formula	symmetry	functional	magnetization M [μB/atom]
HfMn2Cu	P4/mmm	HSE06	1.54